Simulation summary

## tetragonal MnNbAs (space group P4/nmm, tetragonal)
r2SCAN meta-GGA results
energy of formation: -0.47 eV per atom

## Fe8Co7Cu (space group Pm-3m)
r2SCAN meta-GGA results
energy of formation: -0.16 eV per atom